Formula  Symmetry  Method  ΔE_f [eV atom⁻¹]
NaZr2TiF11  C2/m  r²SCAN+U  -3.80
Cd₂Cl₂P  No. 14  r2SCAN meta-GGA  -0.91
IrZr  No. 63  r2SCAN meta-GGA  -0.97
CrNdS₃  No. 62  r2SCAN meta-GGA  -1.73